Computed values

With r2SCAN+U+rVV10, we obtain for Fe(OH)3·H2O in Pc a heat of formation of -1.21 eV/atom.
With rev-vdW-DF2, we obtain for TaSCl in R3m a heat of formation of -1.24 eV/atom.
Calculations on In2CdHf4 in Cmmm with DFT-r2SCAN yield a heat of formation of -0.16 eV/atom.
With DFT-r2SCAN, we obtain for ReCuBa2O6 in C2/c (NM calculation) a heat of formation of -2.25 eV/atom.
With r2SCAN+U, we obtain for FeCoKF7 in Imma a heat of formation of -2.51 eV/atom.
With DFT-PBE, we obtain for Cr3NaO8 in C2/m a heat of formation of -1.90 eV/atom.
Calculations on V5O11 in P-1 with r2SCAN+U yield a heat of formation of -2.37 eV/atom.
Calculations on Mn5LiGe2 in I-42d with DFT-PBE yield a heat of formation of -0.07 eV/atom.
With DFT-r2SCAN, we obtain for FeLiF4 in P-1 a heat of formation of -2.79 eV/atom.
Calculations on BaAg2GeSe4 in I222 with DFT-r2SCAN yield a heat of formation of -0.85 eV/atom.
Calculations on yttrium monotelluride (YTe) in P63/mmc with DFT-r2SCAN yield a heat of formation of -1.54 eV/atom.
Calculations on CuNaCs2Cl6 in Fm-3m with DFT-r2SCAN yield a heat of formation of -1.59 eV/atom.
Calculations on Bi2MnMgBa in I-4m2 with DFT-r2SCAN yield a heat of formation of -0.64 eV/atom.
Calculations on Nb3I7 in P-1 with r2SCAN+D4 yield a heat of formation of -0.59 eV/atom.
With PBE0, we obtain for HfBa2SiO6 in Fm-3m a heat of formation of -3.12 eV/atom.
With DFT-r2SCAN, we obtain for NbLaBa2O6 in I4/m a heat of formation of -3.29 eV/atom.
Calculations on half-Heusler ZnNaAs with r2SCAN+rVV10 yield a heat of formation of -0.36 eV/atom.
Experimentally, WSe2 (P63/mmc) has a formation enthalpy of -185.5 kJ/mol, or -0.6409 eV/atom (powder, 298.15 K, fluorine combustion calorimetry). Calculations on WSe2 in C2/m with DFT-PBE yield a heat of formation of -0.47 eV/atom.
Calculations on strontium gallium sulfide (SrGa2S4) in Cccm with r2SCAN+rVV10 yield a heat of formation of -1.37 eV/atom.
Calculations on CCl2F2 in Fdd2 with r2SCAN+rVV10 yield a heat of formation of -1.15 eV/atom.
With DFT-r2SCAN, we obtain for AlMg2B2 in P-6m2 a heat of formation of -0.06 eV/atom.
In experiments on TiF3 (R-3c), the formation enthalpy is -3.7213 eV/atom (298 K). With r2SCAN+U, we obtain for titanous fluoride (TiF3) in I41/a a heat of formation of -3.66 eV/atom.
Calculations on FeMnS2 in Pccm with DFT-r2SCAN yield a heat of formation of -0.74 eV/atom.
Calculations on Rb2KNaS4 in C2 with r2SCAN+rVV10 yield a heat of formation of -1.03 eV/atom.
Calculations on Ni3Th7 in P63mc with DFT-r2SCAN yield a heat of formation of -0.26 eV/atom.
With r2SCAN+rVV10, we obtain for CsRbO in Pnma a heat of formation of -1.14 eV/atom.
With r2SCAN+rVV10, we obtain for cesium hexachlorobismuthate(III) (Cs3BiCl6) in R-3c a heat of formation of -1.96 eV/atom.
Experiment gives Sr(OH)2(H2O) (Pmc21) a formation enthalpy of -302.3 kcal/mol (298 K). With r2SCAN+rVV10, we obtain for Sr(OH)2·H2O in Cm a heat of formation of -1.65 eV/atom.
Calculations on H3Br4O2Cl in P1 with optB86b-vdW yield a heat of formation of -0.43 eV/atom.
Calculations on gadolinium metaborate (GdB3O6) in P21 with DFT-r2SCAN yield a heat of formation of -2.93 eV/atom.
With DFT-PBE, we obtain for strontium digallide (SrGa2) in P6/mmm a heat of formation of -0.50 eV/atom.
With HSE06+D3, we obtain for Hg2Li2S3 in I213 a heat of formation of -0.67 eV/atom.